Simulation summary

LDA on r²SCAN+rVV10 geometries run on slab model of the tetragonal ZrO2 (101) surface (P42/nmc, free-standing, 6 cation layers), orientation given for a 3.6 × 3.6 × 5.2 Å bulk cell, uncapped, scandium doping in the outermost cation plane, 2 Sc in place of Zr with 1 oxygen vacancy per 45 Å² cell (remark: the same calculation in r2SCAN+rVV10 missed its lab check; the doped film is only metastable with the dopants in the middle; includes a rearrangement of a face with the dopants in the middle) finished: scandium segregation energy relative to the mid-slab position, negative values favorable = -0.482 eV per Sc